r2SCAN+rVV10 shifted to the HSE06 gap predicts that C12H12AgK5N2O22S4 (P-1) has a refractive index at long wavelengths of 1.77, an electronic permittivity of 3.14, a refractive index at 589 nm of 1.87, a birefringence at long wavelengths of 0.323, a birefringence at 589 nm of 0.483 and a Abbe number of 6.2. r2SCAN+rVV10 shifted to the HSE06 gap predicts that K2Na(CO3)(HCO3)·2H2O (Pnma) has a refractive index at long wavelengths of 1.49, an electronic permittivity of 2.23, a refractive index at 589 nm of 1.50, a birefringence at long wavelengths of 0.119, a birefringence at 589 nm of 0.125 and a Abbe number of 75. r2SCAN shifted to the HSE06 gap + SOC gives ReAlSi (P4/nmm) a refractive index at long wavelengths of 3.98, an electronic permittivity of 15.8, a refractive index at 589 nm of 4.40, a birefringence at long wavelengths of 0.227, a birefringence at 589 nm of 0.481 and an onset of direct absorption at 1 per μm of 1.43 eV. r2SCAN shifted to the HSE06 gap predicts that Sr2AuN (R-3m) has a refractive index at long wavelengths of 2.99, an electronic permittivity of 8.94, a refractive index at 589 nm of 3.67, a birefringence at long wavelengths of 0.012, a birefringence at 589 nm of 0.497 and an onset of direct absorption at 1 per μm of 1.21 eV. r2SCAN+rVV10 shifted to the HSE06 gap gives C9H8AgN5O3S2 (P21) a refractive index at long wavelengths of 1.87, an electronic permittivity of 3.52, a refractive index at 589 nm of 1.93, a birefringence at long wavelengths of 0.282, a birefringence at 589 nm of 0.316 and a Abbe number of 23. r2SCAN shifted to the HSE06 gap gives KLa5S8 (I-4) a refractive index at long wavelengths of 2.54, an electronic permittivity of 6.47, a refractive index at 589 nm of 2.71, a birefringence at long wavelengths of 0.024, a birefringence at 589 nm of 0.024 and a Abbe number of 11. r2SCAN shifted to the HSE06 gap predicts that Gd3(SeO3)4F (P6_3mc) has a refractive index at long wavelengths of 1.78, an electronic permittivity of 3.18, a refractive index at 589 nm of 1.81, a birefringence at long wavelengths of 0.002, a birefringence at 589 nm of 0.004 and a Abbe number of 43. r2SCAN shifted to the HSE06 gap gives SiS2 (I212121) a refractive index at long wavelengths of 2.28, an electronic permittivity of 5.20, a refractive index at 589 nm of 2.37, a birefringence at long wavelengths of 0.069, a birefringence at 589 nm of 0.079 and a Abbe number of 21. r2SCAN+rVV10 shifted to the HSE06 gap gives RbNaTe (P4/nmm) a refractive index at long wavelengths of 2.03, an electronic permittivity of 4.12, a refractive index at 589 nm of 2.16, a birefringence at long wavelengths of 0.024, a birefringence at 589 nm of 0.029 and a Abbe number of 9.5. r2SCAN+rVV10 shifted to the HSE06 gap predicts that CsTlPdCl4 (Pmmm) has a refractive index at long wavelengths of 1.83, an electronic permittivity of 3.34, a refractive index at 589 nm of 1.88, a birefringence at long wavelengths of 0.159, a birefringence at 589 nm of 0.188 and a Abbe number of 23. r2SCAN+rVV10 shifted to the HSE06 gap predicts that EuGa2Se2S2 (Cccm) has a refractive index at long wavelengths of 2.32, an electronic permittivity of 5.38, a refractive index at 589 nm of 2.48, a birefringence at long wavelengths of 0.185, a birefringence at 589 nm of 0.224 and an onset of direct absorption at 1 per μm of 2.24 eV. r2SCAN+rVV10 shifted to the HSE06 gap predicts that NaNbOCl4 (C2) has a refractive index at long wavelengths of 1.97, an electronic permittivity of 3.90, a refractive index at 589 nm of 2.06, a birefringence at long wavelengths of 0.127, a birefringence at 589 nm of 0.172 and a Abbe number of 14.